r2SCAN meta-GGA predicts that Mn2GdB6 [Immm, #71] has a site magnetic moment (max.) of 7.00 μB, a magnetisation μ_0M of 0.00 T, a spin polarization ratio at the Fermi energy (absolute value) of 0.0 % and a magnetic energy difference ΔE = E_other − E_FM (lowest-energy other order) of -120 meV per magnetic atom.